First-principles data

Calculations on an ordered monolayer of the amine C8H19N (R-NH2 → RNH2*, R = octyl) on bare (110) surface of RuO2 (molecules packed at 3.4 per nm², 2 to a cell) with rev-vdW-DF2 (remark: not checked against measurements; r2SCAN+rVV10's magnetism here may be an artefact) yield a substrate workfunction (WF) before SAM deposition of 5.67 eV.

Calculations on an ordered monolayer of the phosphonic acid C11H23O3P (R-PO(OH)2 → RPO3H* + ½ H2, R = undec-10-enyl) on bare Au(111) (3.43 molecules per nm², 1 per cell) with optB88-vdW on rev-vdW-DF2 geometries (remark: not checked against measurements; noisy by about 0.05 eV; without the herringbone reconstruction) yield a substrate workfunction (WF) before SAM deposition of 5.48 eV.

Calculations on an ordered monolayer of the carboxylic acid C12H25NO2 (R-COOH → RCOO* + ½ H2, R = 11-aminoundecyl) on bare (110) surface of RuAl (molecules packed at 5.32 per nm², 2 to a cell) with optB88-vdW on rev-vdW-DF2 geometries (remark: not checked against measurements; r2SCAN+rVV10's magnetism here may be an artefact; noisy by about 0.05 eV) yield a substrate workfunction (WF) before SAM deposition of 4.91 eV.

With optB88-vdW on rev-vdW-DF2 geometries, we obtain for an ordered monolayer of the amine C4H11N (R-NH2 → RNH2*, R = butyl) on bare (110)-oriented tantalum surface (molecules packed at 3.72 per nm², 2 to a cell) (remark: not checked against measurements; noisy by about 0.05 eV) a substrate workfunction (WF) before SAM deposition of 4.99 eV.